DFT results

Q: What does a mean-field microkinetic model on r2SCAN+rVV10//rev-vdW-DF2 (worse than guessing on published processes) give for thermal ALD of Rh on Rh(111) from RhH(CO)4, then O3 (doses: 10 Pa for 2 s then 100 Pa for 10 s, with 5 s purges) (remark: this model missed its lab check; the model has no sink for the precursor's carbon, so any that stays limits growth; the slab's lower magnetic state isn't used)?
A: The minimum temperature of the ALD window, scanned from 50 to 400 °C is 75 °C.

Q: What does a mean-field microkinetic model on r2SCAN+rVV10//rev-vdW-DF2 (worse than guessing on published processes) give for Ru thermal ALD process Ru(CH2CHCHCH2)(CO)3/HI/H2 on Ru(0001) (doses: 10 Pa for 2 s then 100 Pa for 10 s then 100 Pa for 10 s, with 5 s purges) (remark: this model missed its lab check; the precursor already loosens a ligand as it lands; the model has no sink for the precursor's carbon, so any that stays limits growth)?
A: The minimum temperature of the ALD window, scanned from 50 to 400 °C is 350 °C.